{"compound": "Pd1 Pu2 S4 Tl1", "space_group": "Cmcm", "method": "r2SCAN meta-GGA", "nearest neighbours (Pd–S) [Å]": 2.41, "nearest neighbours (Pu–S) [Å]": 2.75, "nearest neighbours (Tl–S) [Å]": 3.18}
{"compound": "Au2 Mg3 Y2", "space_group": "C2/m", "method": "r2SCAN meta-GGA", "nearest neighbours (Mg–Au) [Å]": 2.72, "nearest neighbours (Y–Au) [Å]": 3.01}